Calculated properties

formula & symmetry & system & functional & remark & defect formation enthalpy ΔH_f [eV] \\
\hline
monoclinic K1 Li1 Mn1 O2 & C2/m, No. 12 & neutral vacant Li site (Va_Li), 30-atom supercell, referenced to the pure elements & RPBE & doubtful: it includes the strain energy of another functional's geometry & 1.05 \\